Computed values

According to rev-vdW-DF2, Al(acac)I adsorbed on Al-terminated NiAl(100) (acac: acetylacetonate) has a shortest bond from adsorbate C to surface Al of 2.07 Å, a shortest bond from adsorbate O to surface Al of 1.83 Å, a longest Al-C bond length within the adsorbate of 2.46 Å, a longest C-C bond length within the adsorbate of 1.52 Å, a Al-O bond length within the adsorbate of 1.83 Å and a C-O bond length within the adsorbate of 1.60 Å.